DFT results

| formula | symmetry | case | method | remark | result |
|---|---|---|---|---|---|
| GdNi4In | F-43m | - | PBEsol+SOC | - | DOS within ~0.4 eV of E$_F$ 0.780 states/eV per atom; maximum site-projected spin moment 6.737 μ_B; largest orbital moment magnitude on any atom 0.035 μ_B |
| BaLaTe2 | R-3m | P substituting for Te, 1 in 14 | LDA | - | DOS within ~0.4 eV of E$_F$ 0.472 states/eV per atom |
| Ge1 Hf2 O16 Si1 Ti4 | #71 | - | WC | - | calculated bandgap energy 1.8 eV |
| Ag4 Al5 | #139 | (100) facet, 17.1 Å slab | GGA-PBEsol | doubtful | DOS within ~0.2 eV of E$_F$ 0.357 states/eV per atom |
| In3 Sb2 | #164 | (10-10) facet, 4.2 Å slab | r²SCAN | - | surface formation energy 0.6 J/m^2 |
| C1 Zn1 | #164 | silicon replacing carbon, on 1 of 18 sublattice sites | rVV10 | - | DOS within ~0.4 eV of E$_F$ 0.160 states/eV per atom |
| Ge1 Mn2 | #194 | gallium replacing germanium, on 1 of 12 sublattice sites | r²SCAN | doubtful | ΔE$_{sub}$ -0.2 eV |
| Re2SeTe3 | P-1 | sheet, 1 layer | r2SCAN+rVV10 | doubtful: it includes the strain energy of another functional's geometry | ΔH$_f$ -0.1 eV/atom |
| Ba1 Mn1 P2 Se8 | #147 | (11-20) facet, 9.1 Å slab | r²SCAN | - | magnetic moment 0.2 μB per atom |
| Ni2 Pt1 Si3 | #160 | - | GGA-PBEsol | - | calculated bandgap energy 0.0 eV |
| Cu1 Pd3 | - | (0001) surface slab, with a thickness of about 9 Å | HSE06 | - | WF 5.1 eV |
| L12 VCo$_3$ | - | niobium replacing cobalt, 8.33% Nb substitution | GGA-PBEsol | - | unit-cell parameter a 3.529 angstrom; doped-site bond distance d$_{avg}$, averaged over the 12 nearest neighbours 2.576 angstrom; relative change in volume per atom 5.554 % |
| Ag1 Cu1 O2 | #14 | - | GGA-PBEsol | - | ΔH$_f$ -0.4 eV/atom |
| Hg2 Mg1 Te3 | #36 | - | HISS | - | effective mass of electrons 0.10 mₑ |
| Ba1 Pt2 Sb2 | #12 | - | r²SCAN | - | ΔH$_f$ -0.9 eV/atom |
| Si2 V1 Zr2 | #127 | - | GGA-PBEsol | - | DOS within ~0.4 eV of E$_F$ 0.680 states/eV per atom |
| Ba1 Ca3 La2 Nb2 O12 | #6 | - | SCAN+rVV10 | doubtful: it includes the strain energy of another functional's geometry | ΔH$_f$ -3.4 eV/atom |
| CaAgZnSi2 | I-4m2 | neutral Ag interstitial, 25-atom cell, from the pure elements | r²SCAN | - | E$_{form}$ 2.6 eV |
| Ti2PBi | P63/mmc | neutral Bi-on-P antisite, 32-atom cell | r2SCAN+D3(BJ)+SOC | - | DOS within ~0.4 eV of E$_F$ 0.524 states/eV per atom |
| Br6 Ca1 Cs1 In1 | #149 | (11-20) facet, 14.4 Å slab | HSE06 | - | calculated bandgap energy 3.5 eV |
| Ga4 Mn5 V1 | #123 | (110) facet, 4.0 Å slab | PET-OMat-S (machine-learned potential) | - | surface formation energy 1.4 J/m^2 |
| BaScAuS3 | P21/m | (010) surface, 5.9 Å film | LDA | - | ionization potential (IP) 4.8 eV |
| In3 Ni2 | #164 | sodium replacing nickel, on 1 of 12 sublattice sites | HSE06 | - | ΔE$_{sub}$ 1.8 eV |
| KTlSe3 | Cmc21 | (110) surface, 6.0 Å film | HSE06 | - | mean nearest-neighbour (NN) spacing 2.690 angstrom; z$_{max}$ − z$_{min}$ of the slab's atomic positions 5.887 angstrom; separation of the closest pair of atoms 2.358 angstrom |